Simulation summary

Within r2SCAN molecular dynamics, one impact of a neutral 5 eV H atom on F/Si(100) at a coverage of 13.5 atoms/nm² (starting from the clean p(2×2) buckled-dimer surface) (incident along the normal, aimed at a point 0.1 Å from the highest Si atom, on a line that passes 1.30 Å from F 0.8 Å above the top and 1.50 Å from F 0.6 Å above the top, slab at 0 K, depths below the host's highest atom, negative above it) (remark: one trajectory, not a mean) is found to have a projectile KE after 0.3 fs of 5.02 eV, a projectile KE after 2.3 fs of 4.99 eV, a projectile KE after 4.4 fs of 4.72 eV, a projectile KE after 6.8 fs of 3.28 eV, a projectile KE after 8.9 fs of 0.66 eV and a projectile KE after 10.5 fs of 3.69 eV.